At the r²SCAN + dilute-defect thermodynamics level, Al on Ca's site in Al4Ca (space group I4/mmm) (remark: not checked against measurements) shows an E_f,eff (low T, stoichiometric composition) of 1.13 eV.
At the RPBE + dilute-defect thermodynamics level, Si(Co) in CoSi (space group P2₁3, no. 198) (remark: not checked against measurements; may not be converged with the cell's size) shows an E_f,eff (low T, stoichiometric composition) of 3.53 eV.